| formula | symmetry | system | measured | functional | theoretical energy band gap [eV] |
|---|---|---|---|---|---|
| rock-salt CaS | Fm-3m | at 0.5 GPa | CaS (NaCl type, Fm-3m) at ambient pressure: band gap = 4.43 eV (single crystal, 2 K, indirect, X conduction band to Gamma valence band) | HSE06@PBE | 3.58 |